Computed values

[HSE06 hybrid DFT] Cd2Pb4Se5Te (P-3m1): bulk modulus K = 54 GPa
[PET-OMAD-S+D3(BJ) (machine-learned potential)] ZrMo2S8 (P-3m1) (remark: doubtful: the cell is unstable against strain in DFT): bulk modulus K = 33 GPa